Computed values

Within r2SCAN, SrPd4In2Ga (space group R-3m) is found to have a volume per atom of 20 Å3/atom.